1. chromium diphosphide (space group C2/c): r²SCAN maximum atomic magnetic moment μ_max 2.08 μ_B, saturation magnetization 0.00 T, abs(P(E_F)) 0.0 %, magnetic energy difference ΔE = E_other − E_FM (lowest-energy other order) -45 meV per magnetic atom
2. Ti2O2N (space group P-3m1): r2SCAN+rVV10 (remark: the magnetic order is undecided) maximum atomic magnetic moment μ_max 0.18 μ_B, saturation magnetization 0.13 T, abs(P(E_F)) 10 %, magnetic energy difference ΔE = E_other − E_FM (lowest-energy other order) 0.0 meV per magnetic atom
3. Fe₃Ru₄Ge (space group Im3̄m): r²SCAN maximum atomic magnetic moment μ_max 3.18 μ_B, saturation magnetization 0.00 T, abs(P(E_F)) 0.0 %, magnetic energy difference ΔE = E_other − E_FM (lowest-energy other order) -81 meV per magnetic atom
4. VMnFeNi (space group F4̄3m): r²SCAN maximum atomic magnetic moment μ_max 3.51 μ_B, saturation magnetization 1.19 T, abs(P(E_F)) 23 %